Computed values

DFT-r2SCAN run on Cu (Fm3̄m, #225), interstitial B paired with Co substituting for Cu, 108-site cell, d_pair = 4.04 Å, 1 host neighbor in common, CN(B–Cu) = 6 finished: shortest B-Cu interatomic distance = 1.94 angstrom